First-principles data

| crystal | space group | system | functional | number of broken bonds per unit area [per nm²] | longitudinal elastic constant normal to the plane [GPa] |
|---|---|---|---|---|---|
| GaN | F-43m | decohesion between adjacent (110) planes, cleaved between atomic layers 1.59 Å apart, each surface terminated by both Ga and N | r2SCAN meta-GGA | 13.9 | 377 |